Compound	Case	Functional	Remark	Transition level below conduction band (+2/0) [eV]	Transition level below conduction band (+2/0, after any downhill hop at each charge) [eV]	Transition level below conduction band (+2/0, with both charges kept at one site) [eV]
an O vacancy in amorphous InGaZnO4 of low density (5.24 g/cm³)	mean over sites	HSE06 (relaxed in HSE06)	a learned potential made the glass; not checked against measurements; the RPA puts such levels lower in energy	0.26	0.13	0.31